With GGA-PBEsol, we obtain for Al1 Co1 Ga1 Pd1 (No. 99) (at 8 GPa) a D(E) averaged from about 0.2 eV below to about 0.2 eV above E<sub>F</sub> of 0.455 states/eV per atom, an avg. Fermi velocity v<sub>F</sub> of 5.183 10⁵ m/s, a spin polarization around the Fermi energy of 14.46 % and a maximum spin magnetic moment on a single atom of 0.441 Bohr magnetons.

With GGA-PBEsol, we obtain for Bi2 Hg1 Si1 (No. 156) (at 6 GPa) a lattice constant a of 4.284 Å, a calculated density of 8.938 g cm⁻³, a mean nearest-neighbor separation of 2.641 Å, a shortest bond length from Hg to its first coordination sphere of 2.751 Å, a distance from mercury to the furthest atom in its first coordination sphere of 2.767 Å and a volume strain ε<sub>V</sub> of -11.40 %.

With MACE-MPA-0 (machine-learned potential), we obtain for GaAlO3 (Cm) (-2.4% biaxial strain in the (100) plane) a strain energy per atom of 10.18 meV/atom and a half-trace of the in-plane stress tensor (compression negative) of -6.764 GPa.

With r²SCAN, we obtain for As1 Na1 Zn1 (No. 129) (+2.25% biaxial strain in the (001) plane) (remark: without LO-TO splitting) a top zone-centre optical mode of 219 cm-1.

With PET-OMAD-S (machine-learned potential), we obtain for K2CdSiSe4 (I-4) (+1.5% uniaxial strain along [110], other dimensions held) a strain energy per atom of 0.708 meV/atom and a uniaxial tensile stress (negative in compression) of 0.513 GPa.

Calculations on Li2VO3 (Cc) (spins alternating (001) planes) with r²SCAN yield a maximum spin magnetic moment on a single atom of 0.721 Bohr magnetons.

With HSE06@PBE, we obtain for a two-dimensional structure of GST124 (GeSb<sub>2</sub>Te<sub>4</sub>) (+3% biaxial strain in its plane) (remark: doubtful) an IP of 5.50 eV.

Calculations on Ga1 N3 Sc2 (No. 164) (on the lattice of Sc2AlN3) with WC yield a m<sub>e</sub>* of 0.38 m₀.

With GGA-PBEsol, we obtain for B1 sodium bromide (-3.6% biaxial strain in the (001) plane, other dimensions held) a softest optical mode frequency at q = 0 (negative if unstable) of 129.5 cm-1, a mean electronic dielectric constant ε<sub>∞</sub> of 3.023, an orientationally averaged refractive index in the long-wavelength limit of 1.739 and an optical anisotropy Δn (n<sub>e</sub> − n<sub>o</sub>) of 0.003. Experiment gives unstrained NaBr (Fm-3m) a refractive index of 1.641 (at 589 nm, 298 K). Experiment gives unstrained NaBr (NaCl structure, Fm-3m) an electronic permittivity of 2.6 (290 K).

Calculations on In1 N3 Sc1 Y1 (No. 164) (P-3m1 order with 0% unlike pairs) with PET-OMat-S (machine-learned potential) yield an E<sub>form</sub> of -1.14 eV/atom.

With GGA-PBE, we obtain for a two-dimensional structure of boron phosphide (BP) an average two-dimensional elastic modulus E<sub>2D</sub> of 135.2 N/m.

Calculations on Cu1 In1 O1 (No. 67) with GGA-PBEsol yield a lattice constant a of 5.946 Å, a calculated density of 6.320 g cm⁻³ and a mean nearest-neighbor separation of 1.992 Å.